Simulation summary

crystal  case  method  remark  result
(101) surface of α-cristobalite SiO₂ with 4.9 Q³ silanols/nm²  band of the bend of OH bonded to Hf and Si (mixed with the wag of NH2 bonded to Hf and N; one mode per cell) at the reacting site after the step O-HfCl3* + N2H4 → O-HfCl2(NHNH2)* + HCl (earlier: HfCl4 binds at O-H and loses Cl as HCl), cell covering 1.6 square nanometres  PBEsol  such values missed their lab check in r2SCAN+rVV10; another conformer than in r2SCAN+rVV10; the product may have lower forms  wave number (harmonic) 1054 cm-1
Si(111) surface with all other sites capped by H  band of the antisymmetric deformation of BH3 bonded to Si (the higher in wavenumber of 2 such; one mode per cell) at the reacting site after the step B2H6(g) → BH3* + BH3(g) (at two neighbouring top atoms (bare Si and bare Si)), cell covering 1.2 square nanometres  rev-vdW-DF2  the product may have lower forms  wave number (harmonic) 1084 cm-1
β-Si₃N₄(0001) with 6.0 NH₂/nm² and 6.0 NH/nm²  band of the Hf-N stretch of NH2 bonded to Hf (the higher in wavenumber of 2 such; one mode per cell) at the reacting site after the step N-HfCl2(NH2)* + NH3 → N-HfCl(NH2)2* + HCl (earlier: HfCl4 binds at N-H and loses Cl as HCl, then NH3 replaces the grafted group's Cl with NH2, releasing HCl), cell covering 1.5 square nanometres  r2SCAN+rVV10  such values missed their lab check in r2SCAN+rVV10; the product may have lower forms; less sure, as it couples to atoms that were held  wave number (harmonic) 545 cm-1
aminated monoclinic-phase HfO₂(001) surface with 3.8 nm⁻² bridging NH₂ plus 3.8 nm⁻² bridging OH  loss peak (mostly the scissor of NH2 bonded to two Hf) in the infrared difference spectrum (after less before, reacting groups only, field normal to the surface, 20 cm-1 line width) of the step N-H* + HfCl4 → N-HfCl3* + HCl, cell covering 1.1 square nanometres  r2SCAN+rVV10  such values missed their lab check in r2SCAN+rVV10; the product may have lower forms  wave number (harmonic) 1559 cm-1
amorphous InGaZnO4 with 6.9 OH per nm²  band of the torsion of OH bonded to Si (mixed with the bend of OH bonded to two Zn; bend of OH bonded to Ga and In; one mode per cell) at the reacting site after the step O-SiH3* + H2O → O-SiH2(OH)* + H2 (earlier: SiH3(NiPr2) binds at O-H and loses NiPr2 as HNiPr2), 1.2 nm² cell  r2SCAN+rVV10  such values missed their lab check in r2SCAN+rVV10; one small patch, and a learned potential made the glass; the product may have lower forms  wave number (harmonic) 860 cm-1; harmonic vibrational frequency upon H-to-D isotopic substitution 645 cm-1